{"formula": "CaTl2Se2O8", "sg": "No. 166", "xc": "HSE", "V/N [Å³ per atom]": 16.8}
{"formula": "RuAsSe", "sg": "No. 4", "xc": "HSE", "V/N [Å³ per atom]": 17.3}
{"formula": "PdPt3Ga8", "sg": "Pm-3m", "xc": "r²SCAN", "V/N [Å³ per atom]": 17.4}
{"formula": "Y2ZrIr3", "sg": "No. 123", "xc": "r²SCAN", "V/N [Å³ per atom]": 19.3}